DFT results

DFT-HSE06 predicts that Au adatom on a freestanding 2H-MoSe2 monolayer (remark: such sites, shapes and spins missed their lab check) has a height of gold above the surface atomic plane of the 2D layer (charge state 0) of 2.19 Å, a Bader partial charge on the Au atom, cell charge 0 of -0.06 e, a net spin magnetic moment (q = -1) of 0.0 Bohr magnetons, a nearest-neighbor distance of the Au atom (to Se) in the -1 charge state of 2.91 Å, a height of gold above the surface atomic plane of the 2D layer (charge state -1) of 2.25 Å and a Bader partial charge on the Au atom, cell charge -1 of -0.37 e.

transition-state theory on ωB97M-V//r²SCAN+rVV10 gives the reaction Si-H* + SiMe3Cl → Si-SiMe3* + HCl (ligand exchange on a hydrogen-ended surface) on Si(100)-2×1 with both atoms of every dimer capped by a single H (surface cell area 1.18 nm²) (remark: not checked against measurements) a log10 r (r in s⁻¹ per free site), from the gas phase at 1 Torr and 100 °C of -21.7, a log10 r (r in s⁻¹ per free site), from the gas phase at 1 Torr and 200 °C of -16.8, a log10 r (r in s⁻¹ per free site), from the gas phase at 1 Torr and 300 °C of -13.7, a log10 r (r in s⁻¹ per free site), from the gas phase at 1 Torr and 400 °C of -11.4, a common logarithm of the rate constant in s⁻¹ for the adsorbed reactant to cross the barrier at 100 °C of -15.0 and a common logarithm of the rate constant in s⁻¹ for the adsorbed reactant to cross the barrier at 200 °C of -9.3.